Simulation summary

Task: estimate the HSE06 result for Os on Al's site in wurtzite AlN [P63mc] (charge -2, spin 3/2, about C3v symmetry, nucleus: Al with 4 N at 1.82 to 1.93 Å, 2.84 Å from the atom with the most spin, mean of 3 alike) (remark: the isotropic part lacks core polarization).
Answer: ²⁷Al Fermi contact coupling A_iso 3.62 MHz and b(²⁷Al) = (A∥ − A_iso)/2 0.66 MHz

Task: estimate the HSE06 result for Coᵢ in sapphire (aluminium oxide) (charge 0, spin 1/2, about C1 symmetry, nucleus: Al with 5 O at 1.83 to 1.99 Å, 2.38 Å from the atom with the most spin) (remark: this charge is never the stable one; the isotropic part lacks core polarization).
Answer: ²⁷Al Fermi contact coupling A_iso -34.2 MHz and b(²⁷Al) = (A∥ − A_iso)/2 -0.66 MHz